Ba2BeTiO5 [Imm2, No. 44] / hybrid DFT (HSE06) / calculated electronic band gap 3.2 eV
UCrB4 [P6/mmm, No. 191] / DFT (PBE) / calculated electronic band gap 0.0 eV
ordered CsBr1.5Cl1.5 [Pmc21, No. 26] / an optimally tuned hybrid with spin-orbit coupling / calculated electronic band gap 5.2 eV
Na3H(OH)2 [C2, No. 5] / GW (G₀W₀@r²SCAN) / calculated electronic band gap 7.7 eV